NaLiMgS2 (P3m1); PBEsol, with HSE06's band energies; p-type weighted mobility μ_p(m_d*/m_0)^(3/2) 16 cm²/(V s); in-plane hole mobility (ab plane of a tetragonal, trigonal or hexagonal crystal) 6 cm²/(V s)
aluminum sulfide (R-3c); PBEsol, with HSE06's band energies; p-type weighted mobility μ_p(m_d*/m_0)^(3/2) 180 cm²/(V s); in-plane hole mobility (ab plane of a tetragonal, trigonal or hexagonal crystal) 46 cm²/(V s)
aluminum monoselenide (P63/mmc); PBEsol, with HSE06's band energies; p-type weighted mobility μ_p(m_d*/m_0)^(3/2) 90 cm²/(V s); in-plane hole mobility (ab plane of a tetragonal, trigonal or hexagonal crystal) 14 cm²/(V s)
magnesium metagermanate ilmenite; PBEsol, with HSE06's band energies; p-type weighted mobility μ_p(m_d*/m_0)^(3/2) 160 cm²/(V s); in-plane hole mobility (ab plane of a tetragonal, trigonal or hexagonal crystal) 7 cm²/(V s)